First-principles data

Formula	Symmetry	Case	Theory	Remark	Result
RuNi	-	film, in (101) orientation,, approximately 8 Å thick, {111} in cubic notation, with silver replacing the outermost nickel	r²SCAN	-	average DOS within approximately ±0.2 eV of the Fermi level 1.270 states/eV per atom
gamma-titanium aluminide (110)	-	12.0 Å thick film	GGA-PBEsol	-	average DOS within approximately ±0.2 eV of the Fermi level 0.953 states/eV per atom
monoclinic tungsten diphosphide (100)	-	11.2 Å thick film	GGA-PBE	-	average DOS within approximately ±0.2 eV of the Fermi level 0.470 states/eV per atom
TaRu$_{2}$Al	P4/mmm, #123	-	r²SCAN	-	average DOS within approximately ±0.2 eV of the Fermi level 0.221 states/eV per atom; ⟨v$_{F}$⟩ 4.668 10⁵ m/s
NbMoS$_{4}$	Cm, #8	2D slab, 3L	PBE+D3(BJ)	-	average DOS within approximately ±0.2 eV of the Fermi level 0.490 states/eV per atom
L10 NiCu	P4/mmm, #123	-	DFT-LDA	doubtful	average DOS within approximately ±0.2 eV of the Fermi level 1.083 states/eV per atom
NbAl (010)	Cmmm, #65	12.9 Å thick film	GGA-PBEsol	-	average DOS within approximately ±0.2 eV of the Fermi level 0.551 states/eV per atom
TiGeSi (110)	F222, #22	6.4 Å thick film	GGA-PBEsol	-	average DOS within approximately ±0.2 eV of the Fermi level 0.477 states/eV per atom
Hf$_{2}$TiCN$_{2}$	P3m1, #156	-	GGA-PBEsol	-	average DOS within approximately ±0.2 eV of the Fermi level 0.297 states/eV per atom; Hill shear modulus 184.6 GPa; modulus of elasticity (Hill average) 450.7 GPa; C$_{11}$ 504.2 GPa; C$_{12}$ 134.8 GPa; C$_{13}$ 165.9 GPa
PbGeO4	-	(010) film, about 10 Å thick ({110} on the underlying tetragonal axes), with S for the outermost O	rev-vdW-DF2	-	average DOS within approximately ±0.2 eV of the Fermi level 0.200 states/eV per atom
B20 rhodium germanide (001)	-	4.9 Å thick film	GGA-PBEsol	doubtful	average DOS within approximately ±0.2 eV of the Fermi level 0.384 states/eV per atom
AgInTe$_{2}$ (silver indium telluride)	R3m, #160	-	GGA-PBE	-	average DOS within approximately ±0.2 eV of the Fermi level 0.198 states/eV per atom
CuAuSn	-	film, in (001) orientation,, roughly 13 Å in thickness, outermost Sn sites occupied by In	PW91	-	average DOS within approximately ±0.2 eV of the Fermi level 0.453 states/eV per atom
CV$_{2}$	P-3m1, #164	-	GGA-PBEsol	-	average DOS within approximately ±0.2 eV of the Fermi level 0.547 states/eV per atom; ⟨v$_{F}$⟩ 2.210 10⁵ m/s
WMoSi$_{4}$ (100)	C2/m, #12	15.7 Å thick film	GGA-PBEsol	-	average DOS within approximately ±0.2 eV of the Fermi level 0.320 states/eV per atom
B$_{2}$NAs	C2/m, #12	-	DFT-LDA	-	average DOS within approximately ±0.2 eV of the Fermi level 0.131 states/eV per atom
CoNi$_{2}$Si$_{6}$	P-3m1, #164	-	GGA-PBE	-	average DOS within approximately ±0.2 eV of the Fermi level 0.193 states/eV per atom
IrCo$_{2}$Pt	I-4m2, #119	-	GGA-PBE	-	average DOS within approximately ±0.2 eV of the Fermi level 1.467 states/eV per atom; ⟨v$_{F}$⟩ 2.673 10⁵ m/s; spin polarization around the Fermi energy -6.26 %; maximum atom-resolved spin moment 1.524 Bohr magnetons
VSi$_{2}$ (vanadium disilicide)	-	film, in (0001) orientation,, roughly 10 Å in thickness, outermost V sites occupied by Ta	WC	doubtful	average DOS within approximately ±0.2 eV of the Fermi level 0.688 states/eV per atom
Zr2CN	R-3m	(10-10) surface, 5.7 Å film	GGA-PBEsol	-	average DOS within approximately ±0.2 eV of the Fermi level 0.602 states/eV per atom
Ti2CN	R-3m	(10-10) surface, 4.3 Å film	GGA-PBEsol	-	average DOS within approximately ±0.2 eV of the Fermi level 0.562 states/eV per atom
rock-salt HfN	Fm-3m	(001) surface, 11.3 Å film	r²SCAN	-	average DOS within approximately ±0.2 eV of the Fermi level 0.301 states/eV per atom
TaNbCN	P3m1	(11-20) surface, 6.0 Å film	DFT-LDA	-	average DOS within approximately ±0.2 eV of the Fermi level 0.554 states/eV per atom
MoFe$_{2}$B$_{4}$	Immm, #71	-	GGA-PBEsol	-	average DOS within approximately ±0.2 eV of the Fermi level 0.534 states/eV per atom; spin polarization around the Fermi energy -61.97 %; maximum atom-resolved spin moment 0.716 Bohr magnetons